First-principles data

crystal & space group & case & method & remark & result \\
\hline
Ag$_8$Al & #139 & +3% biaxial strain parallel to (110), zero out-of-plane strain & EAM (force field) & without LO-TO splitting & highest optical phonon frequency at Γ 181 cm^-1 \\
Ba$_2$ScHfO$_6$ & #225 & - & OFR2 & - & average DOS within approximately ±0.2 eV of the Fermi level 0.704 states/eV per atom \\